We ran harmonic transition-state theory on rev-vdW-DF2 on SiHCl₂* dissociation to SiCl₂* + H* at the (110) surface of molybdenum (remark: this method missed its lab check on barriers; further bonds break past the saddle) and found that its log10 of the forward rate constant in s⁻¹ at 200 °C is 12.6, its log10 of the forward rate constant in s⁻¹ at 300 °C is 12.8, its log10 of the forward rate constant in s⁻¹ at 400 °C is 12.9 and its log10 k_b (s⁻¹ per site, unit coverages) at 300 °C is 10.5.
We ran harmonic transition-state theory on optB88-vdW//rev-vdW-DF2 on RuCl₂(CO)₃* + SiH₃* → RuCl(CO)₃* + SiH₃Cl* on Ru(0001) (remark: the same calculation in rev-vdW-DF2 missed its lab check on barriers; only an estimate, as no saddle converged; a reactant or product has no intact minimum) and found that its log₁₀(k_1/s⁻¹), forward step, per site with θ = 1 for each adsorbed reactant, T = 200 °C is 1.9, its log₁₀(k_1/s⁻¹), forward step, per site with θ = 1 for each adsorbed reactant, T = 300 °C is 3.6 and its log₁₀(k_1/s⁻¹), forward step, per site with θ = 1 for each adsorbed reactant, T = 400 °C is 4.9.